orthorhombic Li2PtS2 [#71] was studied in r²SCAN, where its computed least direct gap equals 1.51 eV and its computed band gap with spin-orbit coupling equals 0.87 eV.
Within HSE, BaCu2F8 [C2] is found to have a computed least direct gap of 3.55 eV and a computed band gap with spin-orbit coupling of 3.41 eV.
Within HSE, triclinic C16H12BrNO3 [#2] is found to have a computed least direct gap of 3.46 eV and a computed band gap with spin-orbit coupling of 3.44 eV.
triclinic ordered NaHg0.5Cd0.5F4 [#2] was studied in HSE, where its computed least direct gap equals 0.54 eV.
Within r2SCAN+rVV10, tetragonal I4K10O3 [#139] is found to have a computed least direct gap of 1.63 eV and a computed band gap with spin-orbit coupling of 1.63 eV.
Within HSE, tetragonal GeO6SnV [#102] is found to have a computed least direct gap of 3.28 eV and a computed band gap with spin-orbit coupling of 3.13 eV.
tetragonal KPmTe4 [#125] was studied in HSE (remark: 4f levels left out), where its computed least direct gap equals 1.58 eV, its computed band gap with spin-orbit coupling equals 0.70 eV and its computed least direct gap with spin-orbit coupling equals 1.51 eV.
Within HSE, orthorhombic BGaO4Sn [#62] is found to have a computed least direct gap of 4.06 eV, a computed band gap with spin-orbit coupling of 3.95 eV and a computed least direct gap with spin-orbit coupling of 4.04 eV.